{"compound": "SiH2I2 adsorbed on hydroxylated bixbyite Y2O3(111), with 3.1 bridging OH per nm²", "system": "coverage 0.52 per nm², intact", "method": "RPBE-D3//r²SCAN+rVV10", "remark": "not checked against measurements; at best metastable, as a reacted form is lower in r2SCAN+rVV10", "adsorbate binding energy Eb (more negative = stronger binding) [eV]": -1.46}
{"compound": "gas-phase dissociative ionization e⁻ + iPrNH2 → CH3CHNH2 + CH3⁺ + 2 e⁻", "system": "parent molecule: isopropylamine", "method": "CCSD(T)//ωB97X-D3(BJ)", "thermochemical threshold at 0 K [eV]": 13.32}
{"compound": "excess Ru atom in non-crystalline W2C", "system": "optimized from starting points in the largest free-volume pockets, avg. over sites", "method": "r2SCAN", "remark": "a learned potential made the glass", "Bader charge of Ru at rest [e]": -0.25, "volume of the Bader basin of Ru at its resting site [Å^3]": 14.2, "atomic magnetic moment of Ru at a local energy minimum [μ_B]": 0.0, "dNN of Ru at its relaxed site [Å]": 2.09}
{"compound": "hydroxylated monoclinic HfO2(-111), with 2.3 terminal OH and 2.3 bridging OH per nm²", "system": "reaction O-H* + GaEt3 → O-GaEt2* + C2H6 (first ligand exchange), 1.31 nm² cell", "method": "r²SCAN+rVV10", "remark": "other bonds change too", "zero-point vibrational energy (ZPVE) correction to the barrier height, measured from the adsorbed state [eV]": -0.10, "zero-point vibrational contribution to the energy of the activated complex, relative to the separated reactants [eV]": -0.10, "zero-point energy correction to the reaction energy from the separated reactants to the separated products [eV]": 0.05}
{"compound": "gas-phase ligand-exchange reaction CuCl + SiH(CH3)3 → CuH + SiCl(CH3)3", "method": "r²SCAN-D4//ωB97X-D3(BJ)", "remark": "not checked against measurements", "enthalpy change from reactants to products at 298 K [kJ mol⁻¹]": -4.9}
{"compound": "P-doped silica glass (PSG, atomic P/Si = 1/8, Si32P4O74 supercell)", "system": "one NH3 molecule, bottleneck of one simulation cell, ring of 8 Si + 1 P + 9 O, centred 1.62 Å from the closest atom of the pristine glass, closest contact N···Si 1.88 Å", "method": "transition-state theory on r²SCAN+rVV10", "remark": "not checked against measurements; the glass is a bond-switching model; a lower path may be missing; uncertain by an order of magnitude or more; a real film may be far more permeable", "base-10 logarithm of the gas permeability of that cell in mol/(m·s·Pa) at 200 °C in the dilute limit": -21.2, "base-10 logarithm of the gas permeability of that cell in mol/(m·s·Pa) at 400 °C in the dilute limit": -19.7, "base-10 logarithm of the gas permeability of that cell in mol/(m·s·Pa) at 900 °C in the dilute limit": -18.1}
{"compound": "conversion of [TaO(OH)3(H2O)2] to [Ta(CHO2)(OH)4(H2O)] in water with uptake of CH2O2 and release of H2O", "system": "ligand, in any protonation state: formate", "method": "ωB97M-V/C-PCM//B3LYP-D4 with no outer waters", "remark": "not checked against measurements, and ωB97M-V/SMD's mean absolute error on binding constants is 8.1 log units", "log K value for the reaction at 25 °C": 7.1}
{"compound": "reaction SiCl2(OH)2(g) + e⁻ → SiCl2(OH)⁺(g) + OH(g) + 2e⁻", "method": "CCSD(T)//ωB97X-D3(BJ)", "remark": "not checked against measurements", "thermochemical threshold at 0 K [eV]": 13.19}